DFT results

* amorphous HfSiO4, reaction Si-O + H2 → Si-H + H-O of one molecule with one Si-O bond, at one 1.65 Å bond picked as typical, with the attacked Si bonded to 4 O, and the leaving O to 1 Si and 2 Hf at angles of 95° and 127° to the bond: transition-state theory on r2SCAN+rVV10 (remark: not checked against measurements; a learned potential made the glass; other bonds change too; may be several orders of magnitude too high; the search is unsure in glasses with a metal; a higher saddle may lie on the way; no tunnelling or back reaction) intrinsic rate constant at 25 °C with the molecule in place at the bond (log10 of the value in s⁻¹) -34.2, log10 of the reaction rate per bond in s⁻¹ at 25 °C, in equilibrium with the gas at 1 bar -38.6
* H diffusion into the Si-terminated C54-TiSi2(111) surface, axes a < b < c, the most weakly bound atom of an adsorbed layer of 10.3 H atoms/nm² (7 per cell), with the others left on the surface, from its most stable site up to 2.15 Å deep to that 2.15 to 4.3 Å deep, no tunneling: r2SCAN+rVV10 + harmonic transition-state theory on rescaled rev-vdW-DF2 geometries and vibrations (remark: not checked against measurements; the clean surface is partly reconstructed; the shallow and deep sites lie at nearly one depth; the layer reconstructs the surface, and other reconstructions may be lower) decadic logarithm of the 200 °C rate coefficient in s⁻¹ 12.4, decadic logarithm of the 300 °C rate coefficient in s⁻¹ 12.5, decadic logarithm of the 400 °C rate coefficient in s⁻¹ 12.6
* p-OSG (SiCOH) with 2 CH3 per 3 Si (cell composition Si27C18O45H54), reaction Si-CH3 + HCl → Si-Cl + CH4 of one molecule with one Si-CH3 bond, at one 1.84 Å bond picked for a low transition state, with the attacked Si bonded to O at 1.62, O at 1.62, O at 1.63 and C at 1.84 Å, and the leaving C to 3 H and 1 Si at angles of 111°, 111° and 112° to the bond: transition-state theory on r2SCAN+rVV10 (remark: not checked against measurements; the glass is a bond-switching model; may be several orders of magnitude too high; no tunnelling or back reaction) intrinsic rate constant at 25 °C with the molecule in place at the bond (log10 of the value in s⁻¹) -19.0, log10 of the reaction rate per bond in s⁻¹ at 25 °C, in equilibrium with the gas at 1 bar -19.9
* H migration at Pt(111) (toward the bulk), the most weakly bound atom of an adsorbed layer of 14.8 H atoms/nm² (7 per cell), with the others left on the surface, from its most stable site on the surface to that up to 2.15 Å deep, no tunneling: rev-vdW-DF2 + harmonic transition-state theory (remark: not checked against measurements) decadic logarithm of the 200 °C rate coefficient in s⁻¹ 3.1, decadic logarithm of the 300 °C rate coefficient in s⁻¹ 4.9, decadic logarithm of the 400 °C rate coefficient in s⁻¹ 6.1